Simulation summary

a free-standing (100) film of 8 cation layers cut from anatase (I41/amd) TiO2, 2×1 cell, with 4 H2O taken up on each face per 72 Å² cell / r²SCAN+rVV10 (remark: not checked against measurements) / average M–OH bond length for surface OH coordinated to 2 cations: 2.04 Å / average Bader charge of surface OH bonded to 2 cations: -0.62 e / average M–H2O bond length for surface H2O coordinated to 1 cation: 2.17 Å / avg. H2O Bader charge (at the surface, bound to 1 cation): 0.02 e
Ti adatom on the S side of free-standing monolayer Janus 2H-WSSe / HSE06 (remark: such sites, shapes and spins missed their lab check) / vertical height of Ti above the outermost atomic layer of the monolayer, charge state +1: 1.55 Å / q_Bader(Ti), charge state +1: 1.17 e / N_↑ − N_↓ (q = 0): 0.0 μ_B / nearest-neighbour Ti–S distance in charge state 0: 2.12 Å / q_Bader(Ti), charge state 0: 1.44 e
the aqueous cleavage of the Si-Si bond of Si(SiH3)2(OH)-SiH3 (a cluster model of silicon) by HF, 4 further explicit waters, etchant at 1 mol/L, associative path / ωB97M-V/SMD//B3LYP-D4 (remark: this method missed its lab check) / gas-phase electronic contribution to the activation free energy at 25 °C: 56.9 kJ/mol / implicit-solvent correction to the activation free energy at 25 °C: -33.3 kJ/mol / zero-point energy contribution to the Gibbs free energy of activation at 25 °C: 8.8 kJ/mol / thermal enthalpy contribution to ΔG‡ at 25 °C: -2.1 kJ/mol / −TΔS contribution to ΔG‡ at 25 °C: 59.9 kJ/mol
perovskite-phase LaScO3, (001) film at -2% biaxial strain, space group P21/m, pseudocubic axes a ≤ b / PBEsol on r²SCAN+rVV10 geometries (remark: not checked against measurements) / site-averaged aa component of the O Born effective charge tensor: -2.81 e / average Z*_bb(O): -2.69 e / average Born effective charge of O along the c axis: -2.77 e
AlN, Be_Al, in its lowest form at each charge / r2SCAN (remark: not checked against measurements) / Ω_rel at q = 0: -2.0 Å^3 / strain derivative of the formation energy in charge state 0 under tensile biaxial strain in the (001) plane: 61 meV/% / dE_f/dε (uniaxial stress ∥ [100], tensile ε > 0, q = 0): 22 meV/%
ZrO2 (space group P4_2/nmc), Pd_Zr / DD-RSH-CAM (remark: less sure for a partly filled d or f shell) / (2+/0) CTL above the VBM: 2.41 eV / (2+/0) CTL below the CBM: 4.26 eV / (2-/3-) CTL above the VBM: 4.25 eV / (2-/3-) CTL below the CBM: 2.42 eV / (3-/4-) CTL above the VBM: 5.20 eV / (3-/4-) CTL below the CBM: 1.46 eV
wurtzite GaN with Ca on 8.33% of the cation sites and Ti on 8.33% of the cation sites, (0001) film at +2% biaxial strain, one quasi-random Ga40Ca4Ti4N48 cell / HSE06 on r²SCAN+rVV10 geometries (remark: this method missed its lab check) / theoretical E_g (counting any defect levels): 2.92 eV
gas-phase reaction HN(CH3)2 + Si(OCH3)(OSiH3)3 → CH3OH + Si(OSiH3)3(N(CH3)2), second reactant: a molecular model of a methoxy group; surface modeled: silica / transition-state theory with Eckart tunneling on ωB97M-V//ωB97X-D3(BJ) (remark: not checked against measurements) / log10 P_rxn (per collision, T = 100 °C, high-pressure limit): -20.6 / log10 P_rxn (per collision, T = 200 °C, high-pressure limit): -17.9 / log10 P_rxn (per collision, T = 300 °C, high-pressure limit): -16.1 / log10 P_rxn (per collision, T = 400 °C, high-pressure limit): -14.9
amorphous Al2O3 surface with an F coverage of 7.2 nm⁻², ligand transfer F* + SiHCl(CH3)2 → Cl* + SiHF(CH3)2, which hands Cl to a top Al atom (originally bonded to 2 O and 2 F), 1.11 nm² cell / r²SCAN+rVV10 (remark: not checked against measurements; one patch of a glass that a learned potential made; the surface is metastable, as it has a lower form) / pre-reaction adsorption energy, negative for a bound state: -0.88 eV / energy change of reaction, separated reactants to products after desorption: -0.16 eV / reaction energy to the adsorbed products, referenced to the separated reactants, excluding desorption: -0.57 eV / desorption energy (E_des) of the gas-phase product: 0.41 eV
layer of C* adatoms on Si-terminated HfSi(210) (axis convention b < c < a), 1.07 nm² cell / optB88-vdW//rev-vdW-DF2 (remark: not checked against measurements; the surface itself rearranges; lies above a mixture of thinner and denser layers in rev-vdW-DF2) / average formation energy per adsorbate at a coverage of 9.4 nm⁻², relative to gas-phase CH4 and H2: 2.12 eV
CH2CH* → CH2C* + H* on N/Ti-terminated TiN(100) / RPBE//rev-vdW-DF2 / forward barrier E_a,fwd, referenced to the adsorbed reactant: 1.61 eV
product-side complex in the gas-phase protolytic ligand exchange Rh(CH2CHCH2)3 + HCOOH → Rh(CH2CHCH2)2(HCOO) + CH3CHCH2, singlet / ωB97X-D3(BJ) / length of the Rh–C bond that is cleaved in the reaction: 4.12 Å / MBO(Rh–C) for the bond broken during the reaction: 0.00 / length of the H–O bond that is cleaved in the reaction: 2.50 Å / MBO(H–O) for the bond broken during the reaction: 0.00 / Rh–O distance (bond formed in the reaction): 2.22 Å / Mayer bond index of the Rh-O bond that the reaction creates: 0.77
Nb3Ru5B2 (space group P4/mbm), r2SCAN structure / r²SCAN + SOC + Boltzmann transport with a constant relaxation time (remark: the same calculation in r2SCAN missed its lab check on Hall coefficients for a constant mean free path; so anisotropic that a polycrystal's value can lie far from the mean) / ordinary Hall coefficient R_0 at 295 K in a weak field parallel to a (negative for electron-like carriers): 0.092 ×10⁻¹⁰ m³/C / 295 K low-field ordinary Hall coefficient (B along c, electrons negative, holes positive): 53.6 ×10⁻¹⁰ m³/C / direction-averaged ordinary low-field Hall coefficient R_H at 295 K (negative for electrons): 17.9 ×10⁻¹⁰ m³/C
decomposition of adsorbed CH3C(CH)N to adsorbed CH3CN and adsorbed CH on the Mo(110) surface / optB88-vdW//rev-vdW-DF2 (remark: not checked against measurements) / reaction energy E_rxn, non-interacting separate adsorbates: -0.59 eV
clean Si(001)-2x1 with its in-plane lattice constant changed by +1.5%, reaction GeH4(g) → GeH3* + H* (dissociative adsorption) at the two atoms of one dimer (bare Si and bare Si), 2.44 nm² cell / RPBE//r²SCAN+rVV10 (remark: not checked against measurements) / adsorption energy prior to reaction, negative for binding: 0.07 eV / reaction energy ΔE, separated reactants → product: -1.82 eV
B2 ScRu (space group Pm-3m) / r²SCAN + SOC (remark: not checked against measurements) / Sharvin conductance per unit area through the (001) plane: 1.03 ×10¹⁵ S/m² / Sharvin conductance per unit area through the (110) plane: 1.15 ×10¹⁵ S/m² / Sharvin conductance per unit area through the (111) plane: 1.20 ×10¹⁵ S/m² / orientation-averaged ballistic conductance per unit area: 1.13 ×10¹⁵ S/m²
chlorine-modified β-Si3N4(10-10), obtained from the clean surface by replacing 2.3 N/nm² with 3 Cl apiece, 1.32 nm² cell / r²SCAN+rVV10 (remark: a rebuilt layer, which a real surface needn't reach) / E_HOMO of the slab's top half (vs. vacuum level): -6.14 eV / LUMO energy of the top half of the slab with respect to the vacuum level: -2.21 eV
HfSiO4 (space group I4_1/amd), N_O-V_O associate, charge +1 / r2SCAN / net atomic charge from Bader analysis for one O atom 3.5 Å from the center of the defect: -1.60 e / net atomic charge from Bader analysis for one Hf atom 3.5 Å from the center of the defect: 2.70 e / net atomic charge from Bader analysis for one O atom 3.7 Å from the center of the defect: -1.48 e / net atomic charge from Bader analysis for one O atom 3.8 Å from the center of the defect: -1.48 e / net atomic charge from Bader analysis for one O atom 3.9 Å from the center of the defect: -1.48 e / mean QTAIM charge q(O) of 2 atoms 4.0 Å from the centre of the defect: -1.48 e
Ni adatom defect on a suspended 1T-SnS2 monolayer / r²SCAN+rVV10 (remark: not checked against measurements) / neutral defect formation energy referenced to fcc Ni: 0.46 eV
InP, diffusion of interstitial Al, path: the lowest for long-range travel, charge +3 / r2SCAN (remark: this method missed its lab check) / activation volume for migration (positive when the barrier increases with pressure): -6.3 Å^3 / lowest slope of migration energy vs. tensile biaxial strain in the (001) plane among hop orientations: -10 meV/% / dE_m/dε for in-plane biaxial strain, (001) plane (ε > 0 in tension, max. over orientations): 42 meV/% / minimum strain derivative of the migration barrier over orientations, uniaxial stress along [110] (tensile strain positive): -19 meV/% / max. dE_m/dε over orientations (uniaxial stress ∥ [110], tensile ε > 0): 37 meV/%
PtPb4 (space group P4/nbm), r2SCAN structure / r²SCAN + Boltzmann transport with a constant relaxation time (remark: this method missed its lab check on Hall coefficients for a constant mean free path; the mean Hall coefficient's sign depends on the scattering that is assumed) / ordinary Hall coefficient R_0 at 295 K in a weak field parallel to a (negative for electron-like carriers): 1.65 ×10⁻¹⁰ m³/C / 295 K low-field ordinary Hall coefficient (B along c, electrons negative, holes positive): -2.83 ×10⁻¹⁰ m³/C / direction-averaged ordinary low-field Hall coefficient R_H at 295 K (negative for electrons): 0.157 ×10⁻¹⁰ m³/C
Au (space group Fm-3m), free-standing 0.62 nm thick (100) film, 3 atomic layers, 300 K, current along [011] / r2SCAN (remark: not checked against measurements) / ballistic-limit G/W: 7.68 G₀/nm / ballistic conductance normalised to cross-sectional area: 0.961 ×10¹⁵ S/m² / ballistic G/A as a fraction of the bulk value: 1.06 / electrical conductivity normalized to the bulk value for the same constant relaxation time: 1.10
zinc-blende GeSi, Sc_Ge / r2SCAN (remark: this charge state isn't settled) / Bader charge on Sc for defect charge state q = +1: 1.48 e
WSi2 (space group I4/mmm), C11b structure, in compression along [001], other stresses relaxed / PBEsol / true compressive stress at 0.8% compression: 4.38 GPa / true compressive stress at 2% compression: 11.5 GPa / true compressive stress at 4% compression: 25.0 GPa / true compressive stress at 6% compression: 40.7 GPa / true compressive stress at 8% compression: 58.9 GPa / true compressive stress at 10% compression: 79.8 GPa